{"formula": "F-terminated Si(100)-(2×1) (one F per dimer atom)", "case": "etch step (*Si)SnF3 + *Si-F → *Si + *Si + SnF4(g) (SnF4 leaving, with a neighbour's F; once the site has reacted with 2 F2; Sn in place of the reacting Si atom), computational cell spanning 1.18 nm² in the surface plane", "xc": "HSE06-D3(BJ)//r2SCAN+rVV10", "remark": "its k-points omit Γ, so the gap may be too wide", "calculated gap of the thin slab with its surface states (before the step) [eV]": 2.09, "highest occupied level of the slab (before the step, relative to vacuum) [eV]": -7.54, "lowest unoccupied level of the slab (before the step, relative to vacuum) [eV]": -5.46}
{"formula": "a-SiO2 with a surface Si-CH3 concentration of 4.1 × 10¹⁴ cm⁻²", "case": "etch step (*O)3Si(CH3) + HCl(g) → (*O)3SiCl + CH4(g) (HCl replacing CH3), Si site, reactant r(Si-O) = 1.62, 1.64, 1.67 Å and r(Si-C) = 1.85 Å, rupture of the 1.85 Å bond, A_cell = 1.45 nm²", "xc": "HSE06-D3(BJ)//r2SCAN+rVV10", "remark": "may include the release of crowding strain; one patch of a glass that a learned potential made; one site of one small amorphous model", "calculated gap of the thin slab with its surface states (after the step, with any gaseous product gone) [eV]": 7.02, "highest occupied level of the slab (after the step, with any gaseous product gone, relative to vacuum) [eV]": -8.21, "lowest unoccupied level of the slab (after the step, with any gaseous product gone, relative to vacuum) [eV]": -1.19}
{"formula": "amorphous Si3N4 slab bearing 4.3 NH2 and 4.3 NH per square nanometer of surface", "case": "etch step (*N)2(*NH)Si(NH2) + HF(g) → (*N)2SiF(NH2)···*NH2 (HF adding across the Si-N back bond (to *NH)), at the Si that starts bonded to N at 1.71, N at 1.71, N at 1.81 and N at 1.85 Å, 1.16 nm² cell", "xc": "HSE06-D3(BJ)//r2SCAN+rVV10", "remark": "one patch of a glass that a learned potential made; one site of one small amorphous model; the surface is metastable, as it has a lower form", "calculated gap of the thin slab with its surface states (before the step) [eV]": 4.34, "highest occupied level of the slab (before the step, relative to vacuum) [eV]": -5.17, "lowest unoccupied level of the slab (before the step, relative to vacuum) [eV]": -0.83, "calculated gap of the thin slab with its surface states (at the transition state) [eV]": 4.84}